Simulation summary

## GaAl₃P₃As in Amm2, neutral Ga on the Al site (Ga_Al) (next to 1 As and 3 P), 32-atom cell
LAK results
calculated largest energy gap near the Fermi level: 1.975 eV
calculated energy of the lowest unoccupied state relative to the highest occupied state: 1.975 eV

## Ni₃AuSb₈ in R3̄, (0001) surface plane, 3.6 Å film
r²SCAN+rVV10 results
WF: 4.35 eV

## RbMgCrF₆ in P312, Mn on the Cr site (Mn_Cr), 1 in 6
PBEsol results
substitution energy E_sub: 1.16 eV

## Mg₄ScZn₅ in P4/mmm, (110) surface plane, 4.6 Å film
AM05 results
remark: doubtful: the cells may differ in a second way, such as a distortion that only some of them made, so their differences needn't come from the stated change
DOS within ~0.2 eV of E_F: 0.418 states/eV per atom

## Hf₃Zr₂S₈Te₂ in Cm, ultrathin sheet, 2 layers
HSE06+D3 results
ionization potential (IP): 5.51 eV

## YScN₂ in P2/m, O on the N site (O_N) (site 2 of 4), 1 in 12
optB88-vdW results
remark: doubtful: it includes the strain energy of another functional's geometry
substitution energy E_sub: -3.32 eV

## Ga₂AlNP₂ in Cm, neutral Ga self-interstitial (Gaᵢ), 36-atom cell
SG4 results
calculated energy of the lowest unoccupied state relative to the highest occupied state: 0.000 eV

## La3Pd4Zn4 in C2/m, Ge substituting for Zn, 1 in 12
BEEF-vdW results
remark: doubtful: it includes the strain energy of another functional's geometry
substitution energy E_sub: -0.29 eV

## Ba₄N₄ClF in C2
PBEsol results
DOS within ~0.4 eV of E_F: 0.364 states/eV per atom
energy of mixing ΔE_mix (reference states: Ba₂N₂F and Ba₂N₂Cl, both in space group C2/c): 17.95 meV per atom

## TiPt2SSe5 in P3m1, I substituting for S, 1 in 4
PET-OMAD-S (machine-learned potential) results
remark: doubtful: it includes the strain energy of another functional's geometry
substitution energy E_sub: 0.52 eV

## BaZn₂O₃ in Immm
GAM results
compression modulus: 101 GPa

## TiNi4Al5 in P4/mmm, (110) surface, 8.1 Å film
PBEsol results
DOS within ~0.2 eV of E_F: 0.585 states/eV per atom